| crystal | space group | theory | remark | limiting barrier from rutile TiO2 by HSE06 [eV] | barrier for holes from rutile TiO2 by HSE06 [eV] | barrier for electrons from rutile TiO2 by HSE06 at the most stable face [eV] |
|---|---|---|---|---|---|---|
| SmBr₃ (010) | Cmcm | band alignment (HSE06, as a correction to r²SCAN+rVV10) | 4f levels left out | -0.84 | -0.84 | 1.13 |